Simulation summary

With optB88-vdW, we obtain for MnFe2Al (I4/mmm) a largest atomic spin magnetic moment of 2.090 μ_B.
Calculations on a neutral Pb-on-Zn antisite in Rb4Zn2PbSn (Amm2) (32-atom cell) with PBE0 yield a largest atomic spin magnetic moment of 0.146 μ_B.
With HLE16, we obtain for Ba3Cr2S6 (R-3c, rhombohedral) (remark: not the ground state) a largest atomic spin magnetic moment of 3.766 μ_B.
Calculations on Ru substituting for Ta (site 1 of 2) in BiTaO4 (P-1) (1 in 4) with HSE (remark: doubtful: differences from other cells or methods may come from unequal k-meshes, smearings or other settings) yield a largest atomic spin magnetic moment of 1.686 μ_B.